Computed values

Sr₂TbInS₅ (space group Cmc2₁, no. 36) / r2SCAN shifted to the HSE06 gap (remark: 4f levels left out) / photon energy at which the direct absorption coefficient reaches 1 μm⁻¹: 2.95 eV / calculated absorption onset energy minus bandgap: 0.15 eV / photon energy at which the direct absorption coefficient reaches 10 μm⁻¹: 3.80 eV / direct optical absorption coefficient α at λ = 589 nm: 0.00 per μm / ideal solar cell efficiency for a 0.5 μm thick absorber with direct absorption only: 5.2 %
Cd2OS (space group P3m1) / r²SCAN / Cd 4d electron count per atom (filled states): 9.9 / EF-referenced center of mass of the occupied Cd 4d partial DOS: -7.61 eV / O 2p electron count per atom (filled states): 5.3 / EF-referenced center of mass of the occupied O 2p partial DOS: -2.52 eV / S 3p electron count per atom (filled states): 5.2 / EF-referenced center of mass of the occupied S 3p partial DOS: -2.21 eV